First-principles data

* Co₄Ti₃Ni intermetallic in Im-3m: vdW-DF-cx magnetic moment per atom 0.1 μ_B/atom
* Ba₂Ag₂SeTeF₂ in P4mm, ε_biax = -1.5% in the (100) plane: PBEsol+D3(BJ) volume per atom 21 Å³ per atom
* trigonal barium disilicide: HSEsol softest optical mode frequency at q = 0 (negative if unstable) 145.8 cm-1
* SnPb₂Si (tin lead silicide) in R3m: SCAN+rVV10 (remark: doubtful: it includes the strain energy of another functional's geometry) SnSi₃–SnPb₃ mixing energy (R3m endmembers as reference) 161.0 meV atom⁻¹
* HfTaGa intermetallic in P4/nmm: r²SCAN DOS near EF (about ±0.2 eV) 0.692 states/eV per atom, intraband plasma frequency ωp (isotropic average) 4.786 eV, bare in-plane plasma frequency ωp,ab 5.391 eV, Drude plasma energy ħω_p along the c axis 3.253 eV, product of resistivity and electron mean free path, averaged over directions 10.98 10⁻¹⁶ Ω m², ρ0λ within the basal plane 8.801 10⁻¹⁶ Ω m²
* Mg₂Sc₂Cd₃Zn intermetallic in P-4m2: r²SCAN crystal density 5.597 g/cm3, mean NN distance 2.943 angstrom, lattice parameter along the a axis 4.830 angstrom, c-axis lattice parameter 6.883 angstrom, mean bond length between the Cd site and its 8 nearest neighbours 2.977 angstrom
* CaMg₂Ag₄ intermetallic in I4/mmm: vdW-DF2 (remark: doubtful) DOS near EF (about ±0.2 eV) 0.370 states/eV per atom
* WMoPt₄ intermetallic in P4/mmm: HSE06 C33 442.7 GPa, C44 117.0 GPa, polycrystalline Poisson's ratio ν (Hill average) 0.305, longitudinal sound velocity vl (polycrystalline) 4.839 km/s, transverse acoustic velocity vT in polycrystalline form 2.562 km/s, Debye characteristic temperature from elastic data 345.0 K